orthorhombic CsPbBr3(101) surface (No. 62), terminated by Br over Cs, from the bulk band edges; HSE06; ionization potential 6.56 eV [measured: CsPbBr3 (orthorhombic perovskite, Pnma): ionisation energy = 5.3 eV (polycrystalline film, measured in air, photoelectron spectroscopy in air)]
Al1 In2 N3(100) surface (No. 36), terminated by In over N, from the bulk band edges; HSE06; ionization potential 5.82 eV
N3 Sc1 Y2(10-10) surface (No. 164), terminated by YN over ScN, from the bulk band edges; HSE06; ionization potential 3.73 eV
BaSnF4 (P4/nmm), (001) surface, ending in Sn over 2 F, from the bulk band edges; HSE06; ionization potential 6.28 eV